## a-InGaZnO4 (low density, 5.24 g/cc), O atom (bonded to 1 In and 2 Zn at 1.87 to 2.02 Å), undefected host, quenched structure no. 7
r2SCAN with semicore states results
remark: such values missed their lab check; a learned potential made the glass
C_Q (e²qQ/h) of ¹⁷O: 4.69 MHz